crystal  space group  case  functional  atomic volume [A^3/atom]
Zn6S3SeTe2  P3m1  -  PET-OMat-S (machine-learned potential)  23.8
C4 Ge3 Si7  Cm, No. 8  uniaxially strained by -1.5% along [001]  DFT (PBE)  14.4